Calculated properties

orthorhombic SiS₂ (No. 72), -4.5% (010) biaxial strain, out-of-plane dimension fixed; r2SCAN+D3(BJ); optical transition energy (median) 7.803 eV; energy difference ΔE with respect to the unstrained lattice 25.00 meV per atom; mean in-plane stress (negative in compression) -3.857 GPa
BaCdZn2 (R3m); PET-MAD-S 1.6 (machine-learned potential) (remark: without LO-TO splitting); highest-frequency Γ mode without LO–TO splitting 159 1/cm
ordered Ba₀.₈Sr₀.₂Te (No. 166); r²SCAN; calculated minimum direct band gap 2.418 eV
Fe₃Sn₄ (No. 12), at p = 3 GPa; PBEsol; volume per atom 17.4 Å^3/atom
Ca₄CdSn₂ (No. 166), at p = 6 GPa; OFR2; density of electronic states g(E) within roughly 0.2 eV on either side of the Fermi level 0.233 states/eV per atom
ordered Ba₀.₅Ca₀.₅Pb₂ (No. 62); HSE06; calculated band gap 0.00 eV
SrAuBi (No. 129); HSE06; calculated band gap 0.00 eV
La₂PdZnSb₂O₂ (No. 115); MACE-MPA-0 (machine-learned potential); shear modulus (VRH average) 29.67 GPa; Hill Young's modulus EH 79.13 GPa; elastic modulus C11 120.1 GPa; elastic modulus C12 63.71 GPa; elastic modulus C13 62.64 GPa; elastic modulus C33 98.78 GPa
ordered SnPbSe₀.₂₅S₀.₂₅Te₁.₅ (No. 2); r²SCAN; E_f -0.40 eV atom⁻¹
TaCoRu (No. 194); HSE06; E_f -0.19 eV atom⁻¹
ζ-FeZn₁₃; LDA; density of electronic states g(E) within roughly 0.4 eV on either side of the Fermi level 0.286 states/eV per atom
CaFeRhP₂ (No. 22), F222 ordering; r2SCAN-L (remark: doubtful: it includes the strain energy of another functional's geometry); E_f -0.86 eV atom⁻¹
In2CN2O2 (P63/mmc); r²SCAN (remark: doubtful); harmonic average of the effective mass of holes over crystal directions 1.399 m₀
Ni6ZnIn (P-6m2), no spin; WC (remark: doubtful: it includes the strain energy of another functional's geometry); E − E(FM start) 5.80 meV per Ni atom
HfTiSnS₆ (No. 148); HSE06+D3; calculated minimum direct band gap 1.597 eV
BiNbO₄ (No. 36); LAK (remark: doubtful: the result may have an error that comes from the set-up or the analysis); CBM effective mass 0.97 m₀